DFT results

According to RPBE//rev-vdW-DF2, the reaction CCHCHC* → CHCHC* + C* on Rh(111) has an activation barrier relative to the adsorbed reactant of 1.58 eV.